Computed values

crystal  space group  case  theory  remark  result
Ca2BiAs  P4/mmm, no. 123  (110) surface plane, film 12.5 angstroms in thickness  LDA (VWN)  -  D(E) averaged from about 0.2 eV below to about 0.2 eV above E_F 0.523 states/eV per atom
Pd2Si  Fm-3m, no. 225  Al(Si), 1 of 8 replaced  r2SCAN  -  D(E) averaged from about 0.4 eV below to about 0.4 eV above E_F 0.414 states/eV per atom
AcAt3  P63/m  (0001) surface, 12.3 Å film  r2SCAN+SOC  doubtful: it includes the strain energy of another functional's geometry  surface energy 0.24 J/m²
Fe2PtNi  I4/mmm, no. 139  -  PBEsol  -  lattice parameter a 3.633 Å; lattice parameter c 7.347 Å
MgV3O4F4  Pm, no. 6  neutral Va(V) (next to 6 O), 24-atom supercell  r2SCAN0  doubtful  theoretical widest band gap in the vicinity of the Fermi level 2.464 eV
HfPdCuIn  F-43m, no. 216  (110) surface plane, film 13.6 angstroms in thickness  HSE06  -  theoretical electronic band gap 0.00 eV
SrGe2I3Br3  Cm, no. 8  -  PET-MAD-S 1.6 (machine-learned potential)  doubtful: it includes the strain energy of another functional's geometry  mixing enthalpy with respect to C2/m SrGe2Br6 and C2/m SrGe2I6 2.035 meV per atom
Sr2Sb2Te  I4/mmm, no. 139  (101) surface plane, film 16.6 angstroms in thickness  PBEsol+D3(BJ)  -  E_vac − E_F 2.75 eV
BaHOBr  Pnma, no. 62  (010) surface plane, film 4.3 angstroms in thickness  r2SCAN+rVV10  -  surface energy 0.40 J/m²
FePd2Zn  -  (110) film, around 8 angstroms thick, outermost zinc swapped out for gallium  PBEsol+DMFT  -  highest long-lived on-site d-electron moment in the paramagnetic (PM) phase 2.897 μ_B; largest instantaneous d-shell magnetic moment 2.974 μ_B
Sr2PdIn2Sn4  I4/mmm, no. 139  La(Sr), 1 of 8 replaced  LDA  -  D(E) averaged from about 0.4 eV below to about 0.4 eV above E_F 0.497 states/eV per atom
Ti4AgAl5  P4/mmm, no. 123  -  PBEsol  -  bulk modulus K 119 GPa
ordered Rb2In0.5Ga2.5  Imm2, no. 44  -  r2SCAN  -  hole eff. mass (directional harmonic avg.) 0.923 m0
In6NPAs4  C2, no. 5  Fe(In) (site 3 of 3), 1 of 24 replaced  HSE06  doubtful: it includes the strain energy of another functional's geometry  ΔE_sub 0.73 eV
BaCu3O4  Cmmm, no. 65  W(Cu) (site 1 of 2), 1 of 12 replaced  HSEsol  doubtful  theoretical widest band gap in the vicinity of the Fermi level 0.618 eV; total spin magnetic moment of the cell 3 μ_B; largest local magnetic moment (spin contribution) 0.638 μ_B
Pt5AuZn2  Pbam, no. 55  neutral Au(Pt) (site 1 of 3), 32-atom supercell  r2SCAN  -  mean outward NN displacement Δr around the defect 0.024 Å; displacement d_max of the most displaced host atom 0.042 Å